First-principles data

Zr$_3$Si$_3$N$_8$ (#146), V$_{N}^{×}$ (next to 1 Si), 28-atom simulation cell
functional: DFT (r2SCAN)
largest shift of a host atom: 0.503 Å

ilmenite-type ZnGeO$_3$, Ge$_{i}^{×}$, 40-atom simulation cell
functional: DFT-PBE
largest shift of a host atom: 0.621 Å

BiAs (#160), B$_{i}^{×}$, 32-atom simulation cell
functional: DFT (r2SCAN)
largest shift of a host atom: 1.042 Å

ordered Ge$_{0.125}$Si$_{0.875}$ (#146), Ge$_{i}^{×}$, 32-atom simulation cell
functional: DFT-PBE
largest shift of a host atom: 1.061 Å